{"formula": "ZnCuF6", "sg": "R-3, rhombohedral", "xc": "r²SCAN", "ε_1 at 633 nm": 1.9, "dielectric loss factor ε″ at 633 nm wavelength": 9.3}
{"formula": "ZnAgY", "sg": "C2/m, monoclinic", "xc": "r²SCAN", "bare Drude plasma energy [eV]": 4.10, "minimum Drude plasma frequency over polarization directions [eV]": 3.58, "lowest plasmon frequency [eV]": 11.98, "−Re(ε)/Im(ε) at a wavelength of 633 nm": 0.87, "solar-weighted absorptance of an optically thick sample [%]": 34, "luminous transmittance of a 10 nm thick film [%]": 40}
{"formula": "ULi4F8", "sg": "Pnma, orthorhombic", "xc": "r2SCAN+U", "conduction-band density-of-states effective mass [m_0]": 24, "conduction-band effective DOS at 300 K [per cm³]": 3e+21, "energy offset of the next same-spin conduction band [eV]": 0.00, "spin splitting between the conduction band edges [eV]": 0.83, "hole DOS effective mass [m_0]": 21, "effective valence band density of states (300 K) [per cm³]": 2.4e+21}
{"formula": "Sn6Fe6Mg", "sg": "P6/mmm, hexagonal", "xc": "r²SCAN", "ΔH_f [eV per atom]": 0.07}